Calculated properties

When Ho5SiSe5 (C2/m) is calculated with linear response in r2SCAN, the electron-phonon coupling λ in r2SCAN, with any correction for spin-orbit coupling is 0.19.

When Pd2Si (I4/mmm) is calculated with linear response in r2SCAN, the electron-phonon coupling λ in r2SCAN, with any correction for spin-orbit coupling is 0.27.

We ran linear response in r2SCAN on TiGeSi (Cmcm) (spin-orbit: if heavy) and found that its electron-phonon coupling λ in r2SCAN, with any correction for spin-orbit coupling is 0.23.

When Tb5AsSe5 (C2/m) is calculated with linear response in r2SCAN, the electron-phonon coupling λ in r2SCAN, with any correction for spin-orbit coupling is 0.27.

When Ba5YO6 (C2/m) is calculated with linear response in r2SCAN, the electron-phonon coupling λ in r2SCAN, with any correction for spin-orbit coupling is 0.31.

When beta′-AgZn (Pm-3m) is calculated with linear response in r2SCAN, the electron-phonon coupling λ in r2SCAN, with any correction for spin-orbit coupling is 0.40.

We ran linear response in r2SCAN on Y2MgCu2 (P4/mbm) and found that its electron-phonon coupling λ in r2SCAN, with any correction for spin-orbit coupling is 0.72.

We ran linear response in r2SCAN on LaPd5 (P6/mmm) and found that its electron-phonon coupling λ in r2SCAN, with any correction for spin-orbit coupling is 0.70.

When Zr2ZnIn3 (Cmmm) is calculated with linear response in r2SCAN, the electron-phonon coupling λ in r2SCAN, with any correction for spin-orbit coupling is 0.28.